Simulation summary

Compound & System & Functional & ∠(Cl–Ti–I)_max [deg] \\
\hline
gaseous TiCl3I⁺ & doublet, cation of: trichloroiodotitanium & ωB97X-D3(BJ) & 108 \\